Computed values

Formula	System	Functional	Remark	Result
SiGeSeTe in SnS-type monolayer form, Si and Te up, Ge and Se down	relaxed from a polar start	r2SCAN	not checked against measurements; another form is lower than the polar one	lattice constant along the armchair axis 4.499 Å; lattice constant along the zigzag axis 3.949 Å; thickness between its outer atomic planes 2.67 Å; polar displacement of the metals along the armchair axis 0.484 Å; electrostatic potential step (vacuum above minus below) -0.210 V
monolayer SnGeS₂ in the SnS structure, Ge and S on top, Sn and S at the bottom	relaxed from a polar start	LDA	not checked against measurements	lattice constant along the armchair axis 4.078 Å; lattice constant along the zigzag axis 3.830 Å; thickness between its outer atomic planes 2.71 Å; polar displacement of the metals along the armchair axis 0.307 Å; in-plane 2D polarization 296 pC/m; electrostatic potential step (vacuum above minus below) -0.421 V